Computed values

NbV2C (space group Cmcm) / r2SCAN / current spin polarization P (majority minus minority): 0.00 % / minimum directional plasma frequency: 3.97 eV / maximum directional plasma frequency ωp,max: 4.17 eV / ρλ: 13.3 10⁻¹⁶ Ω m² / ρ0λ along the optimal transport axis: 12.6 10⁻¹⁶ Ω m² / resistivity–mean free path product along the least favorable axis: 14.2 10⁻¹⁶ Ω m²
Ca4OsN4 (space group P-1) / r2SCAN / current spin polarization P (majority minus minority): 0.00 % / minimum directional plasma frequency: 0.27 eV / maximum directional plasma frequency ωp,max: 0.45 eV / ρλ: 421.9 10⁻¹⁶ Ω m² / ρ0λ along the optimal transport axis: 302.1 10⁻¹⁶ Ω m² / resistivity–mean free path product along the least favorable axis: 657.5 10⁻¹⁶ Ω m²
Sr4Hg3Tl (space group I4/mmm) / r2SCAN / current spin polarization P (majority minus minority): 0.00 % / minimum directional plasma frequency: 4.16 eV / maximum directional plasma frequency ωp,max: 4.30 eV / ρλ: 18.6 10⁻¹⁶ Ω m² / ρ0λ along the optimal transport axis: 17.4 10⁻¹⁶ Ω m² / resistivity–mean free path product along the least favorable axis: 21.5 10⁻¹⁶ Ω m²
ThRe2Al10 (space group Cmcm) / r2SCAN / current spin polarization P (majority minus minority): 0.00 % / minimum directional plasma frequency: 2.09 eV / maximum directional plasma frequency ωp,max: 2.50 eV / ρλ: 27.4 10⁻¹⁶ Ω m² / ρ0λ along the optimal transport axis: 24.6 10⁻¹⁶ Ω m² / resistivity–mean free path product along the least favorable axis: 30.9 10⁻¹⁶ Ω m²
SnSbSe3 (space group R3m) / r2SCAN+rVV10 / current spin polarization P (majority minus minority): 0.00 % / root mean square Fermi velocity: 4.05 10⁵ m/s / minimum directional plasma frequency: 2.97 eV / ρλ: 22.1 10⁻¹⁶ Ω m² / ρ0λ along the optimal transport axis: 21.3 10⁻¹⁶ Ω m² / resistivity–mean free path product along the least favorable axis: 23.8 10⁻¹⁶ Ω m²
Pt5Se4 (space group I4/m) / r2SCAN / current spin polarization P (majority minus minority): 0.00 % / minimum directional plasma frequency: 2.12 eV / maximum directional plasma frequency ωp,max: 4.98 eV / ρλ: 18.8 10⁻¹⁶ Ω m² / ρ0λ along the optimal transport axis: 9.1 10⁻¹⁶ Ω m² / resistivity–mean free path product along the least favorable axis: 39.7 10⁻¹⁶ Ω m²
Ir2Ge3 (space group R-3c) / r2SCAN / current spin polarization P (majority minus minority): 0.00 % / minimum directional plasma frequency: 2.66 eV / maximum directional plasma frequency ωp,max: 3.64 eV / ρλ: 17.9 10⁻¹⁶ Ω m² / ρ0λ along the optimal transport axis: 16.2 10⁻¹⁶ Ω m² / resistivity–mean free path product along the least favorable axis: 22.4 10⁻¹⁶ Ω m²
Hf3NbN4 (space group R-3m) / r2SCAN / current spin polarization P (majority minus minority): 0.00 % / minimum directional plasma frequency: 5.87 eV / maximum directional plasma frequency ωp,max: 8.22 eV / ρλ: 8.0 10⁻¹⁶ Ω m² / ρ0λ along the optimal transport axis: 6.7 10⁻¹⁶ Ω m² / resistivity–mean free path product along the least favorable axis: 12.9 10⁻¹⁶ Ω m²
Sc3Se (space group Cmcm) / r2SCAN / current spin polarization P (majority minus minority): 0.00 % / minimum directional plasma frequency: 0.82 eV / maximum directional plasma frequency ωp,max: 2.91 eV / ρλ: 31.8 10⁻¹⁶ Ω m² / ρ0λ along the optimal transport axis: 15.5 10⁻¹⁶ Ω m² / resistivity–mean free path product along the least favorable axis: 156.9 10⁻¹⁶ Ω m²
In5Te6 (space group C2/m) / r2SCAN+rVV10 / current spin polarization P (majority minus minority): 0.00 % / root mean square Fermi velocity: 8.67 10⁵ m/s / minimum directional plasma frequency: 3.84 eV / ρλ: 28.0 10⁻¹⁶ Ω m² / ρ0λ along the optimal transport axis: 24.6 10⁻¹⁶ Ω m² / resistivity–mean free path product along the least favorable axis: 30.5 10⁻¹⁶ Ω m²
VWNi6 (space group P4/mmm) / r2SCAN / current spin polarization P (majority minus minority): 4 % / minimum directional plasma frequency: 3.08 eV / maximum directional plasma frequency ωp,max: 4.60 eV / ρλ: 11.4 10⁻¹⁶ Ω m² / ρ0λ along the optimal transport axis: 9.3 10⁻¹⁶ Ω m² / resistivity–mean free path product along the least favorable axis: 21.0 10⁻¹⁶ Ω m²
Au2InGa2 (space group P63/mmc) / r2SCAN+rVV10 / current spin polarization P (majority minus minority): 0.00 % / root mean square Fermi velocity: 10.21 10⁵ m/s / minimum directional plasma frequency: 4.61 eV / ρλ: 12.5 10⁻¹⁶ Ω m² / ρ0λ along the optimal transport axis: 10.1 10⁻¹⁶ Ω m² / resistivity–mean free path product along the least favorable axis: 23.5 10⁻¹⁶ Ω m²